DFT results

Rb2SrSn2S4 (rubidium strontium tin sulfide) in C2/m, #12, -1% biaxial strain in the (001) plane
functional: PBEsol
average volume per atom: 29.1 Å³ per atom

Ba2TiSnO6 (barium titanium tin oxide) in P4/mmm, #123
functional: PBEsol
B0: 165 GPa

Bi4Sn3O12 (bismuth tin oxide) in I4/mmm, #139
functional: MACE-MPA-0+D3(BJ) (machine-learned potential)
remark: without LO-TO splitting
top zone-centre optical mode: 857 1/cm

AlB4N5 in I-4, +3% uniaxial strain along [001]
functional: HSE06
theoretical minimum direct band gap: 5.777 eV
hole conductivity effective mass (directional harmonic mean): 0.566 m₀
total energy per atom referenced to zero strain: 10.21 meV atom⁻¹
applied uniaxial stress (σ > 0 for tension): 16.92 GPa

Pt2Ti2MoWS12 in C2, #5, on the lattice of Pt2Sn2MoWS12
functional: rev-vdW-DF2
total magnetic moment per atom: 0.16 μB per atom

ZrNi2Sb2 (zirconium nickel antimonide) in I4/mmm, #139
functional: LDA
DOS within ~0.2 eV of EF: 0.508 states/eV per atom

AuIn2BiSe2 in I-4m2
functional: r2SCAN
remark: doubtful: two programs disagree under PBEsol
cell parameter along the c axis: 18.41 angstrom

intermetallic Mn4PtPdNi2 in Cmmm, #65, at 10 GPa
functional: PBEsol
average volume per atom: 11.4 Å³ per atom

MgCdSe2 in Amm2, -0.5% biaxial strain in the (100) plane
functional: r2SCAN
average volume per atom: 28.6 Å³ per atom

intermetallic NbIrCu4 in F-43m, #216
functional: BLYP
E_form: -0.09 eV/atom

Ni3Si (nickel silicide) in Pm-3m, #221, +3.6% shear strain between [110] and [001]
functional: PBEsol+DMFT
largest screened d-shell local moment in the paramagnetic phase: 0.075 μ_B
largest unscreened (instantaneous) d-shell local moment: 1.002 μ_B
mass enhancement m*/m: 1.484

intermetallic Zr3Fe2Cu in Cmmm, #65
functional: EAM (force field)
lowest optical-branch frequency at the BZ center (negative for an imaginary mode): 68.65 1/cm